{"compound": "4H-carborundum", "system": "iron atom occupying a silicon lattice site, 4H polytype, charge +1, spin 3/2, on the hexagonal site of Si, about C3v symmetry, nucleus: Si with 4 C at 1.87 to 1.89 Å, 3.13 Å from the atom with the most spin, mean of 3 alike", "method": "r2SCAN on HSE06 geometries", "remark": "the ground state is unsure", "site spin magnetisation (Voronoi-cell integration) [electrons]": 0.023}
{"compound": "diamond cubic elemental silicon", "space_group": "#227", "system": "substitutional tantalum, charge 0, spin 1/2, about D2d symmetry, nucleus: Si with 4 Si at 2.36 Å, 6.66 Å from the atom with the most spin, mean of 8 alike", "method": "PBEsol on HSE06 geometries", "site spin magnetisation (Voronoi-cell integration) [electrons]": 0.001}
{"compound": "low quartz (silicon(IV) oxide)", "system": "silicon vacancy defect, charge -1, spin 1/2, about C1 symmetry, nucleus: Si with 4 O at 1.61 to 1.64 Å, 1.64 Å from the atom with the most spin", "method": "PBEsol on HSE06 geometries", "remark": "this charge is never the stable one", "site spin magnetisation (Voronoi-cell integration) [electrons]": 0.000}
{"compound": "m-hafnium dioxide", "system": "arsenic atom occupying an oxygen lattice site, charge 0, spin 1/2, on the O site with 3 Hf at a mean 2.08 Å, about C1 symmetry, nucleus: Hf with 6 O at 2.02 to 2.24 Å and 1 As at 2.79 Å, 2.79 Å from the atom with the most spin", "method": "DD-PBE0 on HSE06 geometries", "remark": "this charge is never the stable one", "site spin magnetisation (Voronoi-cell integration) [electrons]": 0.040}